Calculated properties

DFT-HSE06 predicts that LiSr4SiS4 in Pban has a calculated electronic band gap of 1.53 eV.
DFT-HSE06 gives Ga8 Nb8 Sb7 Ti1 in P4mm, #99 a calculated electronic band gap of 0.00 eV.
DFT-HSE06 predicts that Al2 Fe1 N4 Si1 in Pmn2_1, #31 has a calculated electronic band gap of 3.40 eV.
DFT-HSE06 predicts that NaMgH3 in P63/mmc has a calculated electronic band gap of 3.07 eV.
DFT-HSE06 gives Tb2CdS4 in Pnma (remark: 4f levels left out) a calculated electronic band gap of 3.26 eV.
r²SCAN+rVV10 gives Al1 Mg12 Mo1 Te16 Zn2 in I-42m, #121 a calculated electronic band gap of 0.74 eV.
DFT-HSE06 gives As5 In7 Te3 in Cc, #9 a calculated electronic band gap of 0.34 eV.
r²SCANh predicts that chalcopyrite InGaAs2 has a calculated electronic band gap of 0.94 eV. Experiment gives Ga0.5In0.5As (alloy, F-43m) a band gap of 0.72 eV (polycrystal, 300 K, direct, n = 5e16 to 2.5e18 cm-3, photoconductivity).
DFT-HSE06 gives Co1 Na1 O4 Ti1 in Pmmn, #59 a calculated electronic band gap of 3.75 eV.
DFT-HSE06 gives As1 O6 Pr3 in Cmc2_1, #36 (remark: 4f levels left out) a calculated electronic band gap of 4.20 eV.
DFT-HSE06 predicts that KMgP in P4/nmm has a calculated electronic band gap of 2.50 eV.
DFT-HSE06 gives Ba1 Pb1 Te2 in I4_1/amd, #141 a calculated electronic band gap of 2.04 eV.